Calculated properties

tetragonal IrCrTa<sub>2</sub> (space group P4/mmm, No. 123), at a pressure of 8 GPa | HSEsol | lowest optical phonon at the zone centre (negative if imaginary): 118.4 cm⁻¹